Calculated properties

At the r2SCAN level, trigonal Sn$_{5}$C (#164) shows a formation enthalpy of 0.09 eV atom⁻¹.